Computed values

Calculations on interstitial B in zinc-blende GaAs in F-43m with DD-RSH-CAM yield a distance between B and its nearest neighbor Ga in the +1 charge state of 1.98 Å and a distance between B and its nearest neighbor Ga in the -1 charge state of 1.99 Å.
Calculations on B on P's site in zinc-blende GaP in F-43m with HSE06 hybrid DFT yield a distance between B and its nearest neighbor Ga in the 0 charge state of 2.07 Å, a boron displacement from the lattice site in the 0 charge state of 0.09 Å, a distance between B and its nearest neighbor Ga in the -1 charge state of 2.08 Å, a boron displacement from the lattice site in the -1 charge state of 0.05 Å, a distance between B and its nearest neighbor Ga in the -2 charge state of 2.07 Å and a boron displacement from the lattice site in the -2 charge state of 0.03 Å.